Computed values

We ran SCAN on Ge substituting for Sb (next to 4 Al) in GaAl3PSb2As (Pm) (1 in 8) (remark: doubtful: it includes the strain energy of another functional's geometry) and found that its substitution energy is 0.80 eV. We ran PBE on As substituting for Ge in zinc-blende SiGe (F-43m) (1 in 16) and found that its substitution energy is 0.64 eV. When Se on the N site (Se_N) (next to 2 Hf and 4 Ti) in tetragonal Hf3TiC2N2 (No. 99) (site fraction 1/8) is calculated with r2SCAN, the substitution energy is 2.82 eV. When Sn on the Bi site (Sn_Bi) (site 2 of 2) in monoclinic Pb2Bi2Te5 (lead bismuth telluride) (No. 8) (site fraction 1/8) is calculated with optB88-vdW (remark: doubtful: it includes the strain energy of another functional's geometry), the substitution energy is 0.22 eV. When Ag on the Ni site (Ag_Ni) in tetragonal CoNiSi4 (cobalt nickel silicide) (No. 123) (site fraction 1/4) is calculated with PBEsol (remark: doubtful: it includes the strain energy of another functional's geometry), the substitution energy is 3.38 eV. We ran r2SCAN on As on the Sn site (As_Sn) in rock-salt SnSb (No. 225) (site fraction 1/16) and found that its substitution energy is 0.27 eV. We ran r2SCAN on Ga on the Si site (Ga_Si) (site 3 of 5) in monoclinic Sn2Si5Ge7 (No. 8) (site fraction 1/15) (remark: doubtful) and found that its substitution energy is -0.35 eV. We ran PBEsol on Si on the P site (Si_P) in trigonal Al2NP (No. 156) (site fraction 1/9) (remark: doubtful) and found that its substitution energy is 2.23 eV. When Hf on the Ti site (Hf_Ti) in rhombohedral TiTaW2Mo4 intermetallic (No. 166) (site fraction 1/4) is calculated with r2SCAN (remark: doubtful: it includes the strain energy of another functional's geometry), the substitution energy is 0.39 eV. We ran PBE on Mn substituting for Fe in Fe (I4/mmm) (1 in 32) and found that its substitution energy is -0.16 eV. When B on the Si site (B_Si) in wurtzite-derived ZnSiN2 (site fraction 1/8) is calculated with PBE, the substitution energy is 3.14 eV. We ran PBE on Pb on the Ta site (Pb_Ta) in monoclinic HfTaMoSi6 (hafnium tantalum molybdenum silicide) (No. 3) (site fraction 1/4) (remark: doubtful: it includes the strain energy of another functional's geometry) and found that its substitution energy is 6.15 eV. When Ag on the Mg site (Ag_Mg) in tetragonal ordered Mg0.5Zn0.5O (No. 115) (site fraction 1/8) is calculated with LDA, the substitution energy is 6.58 eV. When Hg substituting for Al in Sc4AlN5 (R-3m) (1 in 4) is calculated with SevenNet-0+D3(BJ) (machine-learned potential), the substitution energy is 6.09 eV. We ran LDA on Si on the Al site (Si_Al) in rhombohedral LaYAl2O6 (lanthanum yttrium aluminum oxide) (No. 155) (site fraction 1/8) (remark: doubtful: it includes the strain energy of another functional's geometry) and found that its substitution energy is 3.45 eV. When Hg on the Al site (Hg_Al) in monoclinic In2AlAs3 (indium aluminum arsenide) (No. 8) (site fraction 1/5) is calculated with PBEsol (remark: doubtful), the substitution energy is 1.58 eV. When In substituting for Zn (site 2 of 2) in MgCdZn2S4 (R3m) (1 in 8) is calculated with PBE+D3(BJ) (remark: doubtful: it includes the strain energy of another functional's geometry), the substitution energy is 1.48 eV. We ran MACE-MPA-0 (machine-learned potential) on Se on the N site (Se_N) in trigonal Ta2N (tantalum nitride) (No. 164) (site fraction 1/9) and found that its substitution energy is 3.72 eV. We ran PET-OMat-S (machine-learned potential) on In on the W site (In_W) in hexagonal NbWS2Te2 (No. 187) (site fraction 1/4) (remark: doubtful: it includes the strain energy of another functional's geometry) and found that its substitution energy is 2.95 eV. We ran MACE-MPA-0 (machine-learned potential) on Sb on the Te site (Sb_Te) (next to 3 W) in hexagonal WTiTe4 (tungsten titanium telluride) (No. 187) (site fraction 1/16) (remark: doubtful: it includes the strain energy of another functional's geometry) and found that its substitution energy is 1.03 eV. We ran SCAN on Sb on the Sn site (Sb_Sn) in triclinic Cd2Sn2GeO8 (No. 2) (site fraction 1/4) (remark: doubtful: it includes the strain energy of another functional's geometry) and found that its substitution energy is 1.68 eV. When Si on the As site (Si_As) in orthorhombic SrAuAs (strontium gold arsenide) (No. 63) (+3% biaxial strain in the (10-10) plane (indexed on the ordered cell), 1 in 8) is calculated with r2SCAN+D3(BJ) (remark: doubtful: it includes the strain energy of another functional's geometry), the substitution energy is 0.83 eV. When Sb on the S site (Sb_S) (site 3 of 4) in hexagonal NbW3S8 (niobium tungsten sulfide) (No. 187) (site fraction 1/24) is calculated with r2SCAN (remark: doubtful: it includes the strain energy of another functional's geometry), the substitution energy is 2.89 eV. When As on the Te site (As_Te) (6-fold site) in rhombohedral Sb2Te3 (No. 166) (site fraction 1/21) is calculated with rev-vdW-DF2, the substitution energy is 0.68 eV. We ran PBEsol on vanadium on the Re site in hexagonal ReO3 (rhenium oxide) (No. 182) ((0001)-oriented, in-plane biaxial strain of +1.5%, 1 of 6 sites doped) and found that its substitution energy is -1.45 eV. When Fe on the Ir site (Fe_Ir) in hexagonal ThIr3B2 (thorium iridium boride) (No. 191) (site fraction 1/18) is calculated with MACE-MPA-0 (machine-learned potential), the substitution energy is 0.71 eV. When Bi on the Ta site (Bi_Ta) (site 2 of 2) in hexagonal Ta3WN4 (tantalum tungsten nitride) (No. 187) (site fraction 1/12) is calculated with PBEsol, the substitution energy is 6.59 eV. When Sb on the Ge site (Sb_Ge) (next to 3 Ge and 1 Si) in monoclinic ordered Ge0.4Si0.6 (No. 12) (site fraction 1/12) is calculated with r2SCAN, the substitution energy is 1.21 eV. We ran PBE on Zr on the Y site (Zr_Y) in trigonal YLuO3 (yttrium lutetium oxide) (No. 156) (site fraction 1/6) and found that its substitution energy is 2.35 eV. When Ag on the Si site (Ag_Si) in stishovite (SiO2) (No. 136) (site fraction 1/8) is calculated with PBE (remark: doubtful: it includes the strain energy of another functional's geometry), the substitution energy is 10.56 eV. We ran PBEsol on Zr on the Hf site (Zr_Hf) in rhombohedral TiHfCN (No. 160) (site fraction 1/7) and found that its substitution energy is 0.23 eV. We ran LDA on Sb on the Mo site (Sb_Mo) (site 2 of 2) in trigonal NbWMo2S8 (niobium tungsten molybdenum sulfide) (No. 156) (site fraction 1/6) (remark: doubtful: it includes the strain energy of another functional's geometry) and found that its substitution energy is 5.40 eV.